{"formula": "the gas-phase insertion NbCl5 + SiF2 → Nb(SiClF2)Cl4", "xc": "ωB97X-D3(BJ)", "net atomic charge of Nb in the product from Hirshfeld population analysis [e]": 0.63, "net atomic charge of Si in the product from Hirshfeld population analysis [e]": 0.32}